Q: What does vdW-DF2 give for Si2GeO6 (No. 5) ((001) biaxial strain, ε = -2%)?
A: The mean electron mass is 0.57 m_e.

Q: What does DFT (PBEsol) give for NbTaLi2O6 (No. 123) (remark: doubtful)?
A: The mean electron mass is 0.40 m_e.

Q: What does r2SCAN meta-GGA give for hafnium(IV) silicate (No. 3) (uniaxial strain ε = -0.75% along [010])?
A: The mean electron mass is 0.60 m_e.

Q: What does r2SCAN meta-GGA give for PbZnF4 (Cmc21)?
A: The mean electron mass is 0.86 m_e.